When a surface Si atom (bonded to 3 N, and to O of the adsorbate; 0.3 Å above the adsorbate-free surface's top heavy atom; one of 2 alike) beside reacted acetylacetone (enol) (split into C5H7O2 (on Si) and H (on N)) on adsorbate-free β-Si3N4(10-10) (coverage 0.76 per nm²) is calculated with r2SCAN ΔSCF on r2SCAN+rVV10 geometries (remark: its lab check passed, but had no case like this; other products may be lower), the E_B(Si 2p3/2) (adsorbate-free surface E_vac = 0, calibrated to one experimental line) is 108.13 eV, the ΔBE(Si 2p3/2) vs. the substrate peak is 0.74 eV, the initial-state contribution to the Si 2p3/2 core-level shift relative to the substrate peak is 0.58 eV and the final-state relaxation term in BE(Si 2p3/2) − BE(substrate Si 2p3/2) is 0.16 eV.
We ran optB88-vdW//rev-vdW-DF2 on the dissociation of adsorbed CH3OH into adsorbed CH2OH and H on Ir(111) with 1.9 preadsorbed Cp ligands per nm² (1.61 nm² cell) (remark: not checked against measurements; the layer has a lower arrangement that the search missed) and found that its reaction energy for separately adsorbed reactants and products is -0.15 eV.
We ran DD-PBE0 on HSE06 geometries on a substitutional Y impurity at the Zr site adjacent to a substitutional N impurity at the O site in HZO [No. 7] (polar orthorhombic phase, Hf and Zr in alternate (001) planes, charge +1, spin 1/2, on the O site with 2 Hf and 1 Zr at a mean 2.11 Å, about C1 symmetry) and found that its spin population summed over all Hf atoms is 0.01 electrons, its spin population summed over all N atoms is 0.66 electrons, its spin population summed over all O atoms is 0.30 electrons, its spin population summed over all Y atoms is 0.02 electrons and its spin population summed over all Zr atoms is 0.01 electrons.
When a Zn atom (neighbours O at 1.95, 1.96 and 1.97 Å; H at 1.85 Å; nearest metal Zn at 3.09 Å; 1.85 Å from the defect) at an O vacancy holding one H (charge +1; as H on metal; the missing O was bonded to 1 In, 1 Ga and 2 Zn; nearest metals In at 2.0 Å, Zn at 2.1 Å, Zn at 2.3 Å, Ga at 2.5 Å and In at 3.6 Å) in In-Ga-Zn oxide (amorphous, 3:2:1 metal atomic ratio) is calculated with HSE06 on r2SCAN geometries (remark: such values missed their lab check; a learned potential made the glass; includes a lasting rearrangement of the glass; the sign means little, as η is near 1), the electric quadrupole interaction constant C_Q(⁶⁷Zn) is 24.9 MHz and the EFG asymmetry parameter η is 0.94.